Simulation summary

r²SCAN+rVV10 run on geminal-silanol-terminated α-quartz SiO2(0001) (9.7 OH nm⁻²), etch step (*O)2SiCl2 + HF(g) → (*O)SiCl2F + *OH (HF breaking the Si-O back bond), computational cell spanning 1.44 nm² in the surface plane (remark: charges from the smooth valence density) finished: transition-state Bader charge summed over all atoms of the incoming gas = -0.12 e, Bader charge summed over all atoms from the incoming gas in the adsorbed-product configuration = -0.18 e
r²SCAN+rVV10 run on β-Si3N4(0001) (OH: 6.0 nm⁻², NH: 6.0 nm⁻²), etch step (*N)2(*NH)SiF + H2O(g) → (*N)(*NH)SiF(OH) + *NH (H2O breaking the Si-N back bond (to *N)), computational cell spanning 1.50 nm² in the surface plane (remark: the surface is metastable, as it has a lower form; charges from the smooth valence density) finished: Bader charge summed over all atoms from the incoming gas in the adsorbed-product configuration = -0.34 e